Calculated properties

compound  space group  method  result
Ac3SbTe3  P2_13, no. 198  r2SCAN+rVV10  volume 35.4 Å³ per atom
Y2Ta3Ge4  P4_12_12, no. 92  DFT (r2SCAN)  mean energy of a set of vacancies 2.40 eV